Calculated properties

fourfold vacancy beside Sn and Sc in polar HfO2 at Δμ(O) = −3 eV
functional: HSE06 hybrid DFT
depth of the first electron: 2.75 eV
optical depth of the first electron: 4.25 eV
correlation energy U: -0.392 eV